Compound & Space group & System & Functional & Result \\
\hline
Sn$_7$Se$_5$Te$_2$ & R$\bar{3}$m & +2.25% shear strain between [11-20] and [0001] & optB86b-vdW & calculated band gap 0.00 eV \\
Nb$_4$Ni & Fmmm & - & vdW-DF2 & density of states within about 0.2 eV of the Fermi level 1.163 states/eV per atom \\